compound  symmetry  case  functional  result
LaAlGeO5  C2/c, no. 15  neutral O monovacancy (VO) (next to 2 Al), 32-atom cell  HSE06  calculated largest spacing between adjacent energy levels near the Fermi level 3.057 eV; calculated highest occupied to lowest unoccupied eigenvalue gap 2.413 eV
NbSiSb  P4/nmm, no. 129  -  PET-MAD-S 1.6 (machine-learned potential)  V/N 18 Å3/atom